Calculated properties

crystal	system	theory	remark	result
unsupported 8-cation-layer (101) slab cleaved from ferroelectric o-HfO₂ (Pca21)	polar axis c, with 1 × (NH2⁻ added on the positive face and H⁺ added on the negative face) per 36 Å² cell	r²SCAN+rVV10	not checked against measurements; sensitive to the arrangement of H; the k-mesh can miss a band edge	ionization energy at the positive polar face 6.25 eV; ionisation energy at the polarisation's negative face 5.89 eV; EA (positive polar face) 1.99 eV; χ (P⁻ surface) 1.64 eV; computed energy gap (counting any surface states) 4.26 eV
M-phase (P21/c) Hf₀.₅Zr₀.₅O₂ (111) film with 5 layers of metal ions and vacuum on both sides	Hf and Zr in alternate planes, with 1 × (O replaced by 2 Cl) on each face per 49 Å² cell	one-shot HSE06 on r²SCAN+rVV10 orbitals and geometries	not checked against measurements; the k-mesh can miss a band edge	ionisation potential averaged over the two faces 8.31 eV; depth of the conduction band minimum below the vacuum level, averaged over both faces 3.45 eV; computed energy gap (counting any surface states) 4.86 eV
M-phase (P21/c) ZrO₂ (010) film with 6 layers of metal ions and vacuum on both sides	with 3 H2O taken up on each face per 27 Å² cell	HSE06 on r²SCAN+rVV10 geometries	not checked against measurements; some molecules are loosely bound and turn easily; sensitive to the arrangement of H; the k-mesh can miss a band edge	ionisation potential averaged over the two faces 6.60 eV; depth of the conduction band minimum below the vacuum level, averaged over both faces 1.22 eV; computed energy gap (counting any surface states) 5.38 eV